Simulation summary

| crystal | symmetry | theory | E_f [eV/atom] |
|---|---|---|---|
| Ca2PdIn | P4/mmm | DFT (PBEsol) | -0.5 |
| zirconium cobalt ruthenium silicide (Zr₄Co₃RuSi₄) | P1̄, triclinic | r²SCAN+rVV10 | -0.8 |